Simulation summary

Within DFT-PBEsol, Ge at the bcc Mo Σ9 (221)[1-10] symmetric tilt GB (one segregated atom for every 0.89 nm² of boundary) (remark: only its sign in r2SCAN was checked against measurements) is found to have a Rice-Wang change in the work of separation per solute atom (negative if embrittling) (solute at its most stable site on either fracture surface) of -0.97 eV. Within DFT (r2SCAN), V at the Σ11 (113)[1-10] symmetric tilt grain boundary in fcc Cu (one solute atom per 0.85 nm²) (remark: only its sign was checked against measurements) is found to have a Rice-Wang change in the work of separation per solute atom (negative if embrittling) (solute left where the cleavage finds it) of 0.26 eV and a change in the work of separation per area (solute left where the cleavage finds it) of 0.05 J/m². Within RPBE, Sn at the hcp Ru Σ13 (31-40)[0001] symmetric tilt boundary (one segregated atom for every 0.83 nm² of boundary) (remark: only its sign in r2SCAN was checked against measurements; the host has moments that may be an artifact) is found to have a Rice-Wang change in the work of separation per solute atom (negative if embrittling) (solute at its most stable site on either fracture surface) of -1.69 eV.